First-principles data

- Al substituting for Ru at the Σ7 (321)[-111] symmetric tilt grain boundary in CsCl-type RuAl, 1.0 solute atoms per nm²: RPBE (remark: not checked against measurements) segregation energy from the same sort of site in bulk RuAl (negative if bound) (most stable site) -0.58 eV